Computed values

Compound & Space group & System & Theory & EA [eV] \\
\hline
Ga$_{2}$Al$_{3}$PAs$_{4}$ & Imm2 & (100) facet, 8.0 Å film & mBEEF & 4.17 \\